DFT results

HSE06 gives CuAg3Hg2Si2S8 in P1 (at 0.5 GPa) a calculated minimum direct band gap of 1.704 eV.
PBEsol predicts that Mg3Sn2S2Te3 in R3m has a formation energy from the elements of -0.72 eV per atom.
PBEsol predicts that Sr2CuO2I in R-3m (remark: doubtful) has an effective mass of electrons of 0.55 m_e.
r2SCAN gives ordered Co3Si0.5Ge1.5 in Cm (-3.6% uniaxial strain along [001], other dimensions held) (remark: doubtful) a ΔE vs. the undeformed cell of 18.16 meV atom⁻¹.